Computed values

r2SCAN+rVV10 gives a shorted metal-ferroelectric-metal structure of Pca2_1 ZrO2(111) with Ru(0001) as top and bottom electrodes (6 cation planes thick, hcp Ru strained to fit the film, abrupt single-domain model, polarization counted from cubic fluorite, with 1 O removed for each outermost cation at its top interface, polarized toward the top interface) (remark: not checked against measurements; includes any change in the interface's reconstruction) an uncorrected reaction energy for oxygen loss from the stoichiometric interface, referred to O2 at 0 K of 4.34 eV per O removed.